Computed values

Within HISS, near-interfacial H_i defect in an a-ZrO$_2$/a-SiO$_2$ stack (0.8 Å from interface 1 in a-SiO$_2$, bonded to 1 O for q = +1 and to 1 Zr for q = -1) (remark: one site in one model; shallow levels aren't counted; includes a wider rearrangement of the stack; its depth differs with its charge) is found to have a stable charge with the Fermi level at the VBM of amorphous ZrO2 of 1 e and a stable charge with the Fermi level at the CBM of amorphous ZrO2 of -1 e. near-interfacial H_i defect in an a-ZrO$_2$/a-Al$_2$O$_3$ stack (0.6 Å from interface 1 in a-Al$_2$O$_3$, bonded to 1 O for q = +1 and to 2 Zr for q = -1) was studied in TASK (remark: one site in one model; shallow levels aren't counted), where its stable charge with the Fermi level at the VBM of amorphous ZrO2 equals 1 e and its stable charge with the Fermi level at the CBM of amorphous ZrO2 equals -1 e.